Computed values

α-NaOH (Cmcm), -0.5% uniaxial strain along [100]
functional: DFT-PBE
maximum distance from Na to its first-shell neighbors: 2.442 Å
⟨ε_⊥⟩: 0.122 %

SrFe₂TiO₆ (R32)
functional: PET-OMat-S (machine-learned potential)
remark: not the ground state
atomic volume: 12 Å³/atom

GeSn₃O₈ (P2/m)
functional: DFT-r2SCAN
calculated smallest direct gap: 1.709 eV

SbVSe₂Te₂ (P2/m)
functional: DFT (LDA)
remark: doubtful: it includes the strain energy of another functional's geometry
E_f: -0.3 eV/atom

W₂MoTaN₄ (P3m1), -3.6% [11̄00] uniaxial strain, lateral dimensions fixed
functional: SevenNet-l3i5 (machine-learned potential)
E_strain: 18.60 meV/atom
σ_uniaxial (tensile > 0): -16.99 GPa

Ge₂SiN₄ (P2₁/m), (010) plane strained biaxially by -0.8%
functional: DFT-PBE
atomic volume: 12 Å³/atom

BaO (Pbcm), constrained to the PbO lattice
functional: rev-vdW-DF2
average nearest-neighbor distance: 2.444 Å
avg. NN distance at the Ba site (4 neighbors): 2.541 Å

CoNiGeSi (Pmn2₁), -1.2% [010] uniaxial strain
functional: DFT (LDA)
atomic volume: 12 Å³/atom

AlB2P2Sb (P3m1), at 5 GPa
functional: DFT-PBE
remark: without LO-TO splitting
highest phonon wavenumber at q = 0 (without LO–TO splitting): 731 cm⁻¹

YGaN₂ (P3m1)
functional: DFT-HSE06
calculated smallest direct gap: 2.338 eV

Ta₂W₂Se₅Te₃ (P3m1), (0001) plane strained biaxially by -1.5%
functional: PBE+D3(BJ)
remark: doubtful: the average over energy may be far from the value at the Fermi level itself, and can even change the other way
near-Fermi-level density of states (DOS, window half-width ≈ 0.4 eV): 0.447 states/eV per atom

LiZr₃Se₆ (P3̄m1)
functional: PBE+D3(BJ)
near-Fermi-level density of states (DOS, window half-width ≈ 0.2 eV): 0.288 states/eV per atom

NiSnS₃ (R3m)
functional: vdW-DF-C09
near-Fermi-level density of states (DOS, window half-width ≈ 0.2 eV): 0.482 states/eV per atom

SnGeN₂ (Ima2)
functional: GW (G0W0@PBE)
calculated bandgap energy: 1.2 eV

AuYSeTe (P3m1), at 2 GPa
functional: DFT-PBE
mass per unit volume: 6.981 g cm⁻³
average nearest-neighbor distance: 2.753 Å
avg. NN distance at the Y site (4 neighbors): 2.858 Å

In2GaYN4 (Pm)
functional: MACE-MPA-0 (machine-learned potential)
compression modulus: 107 GPa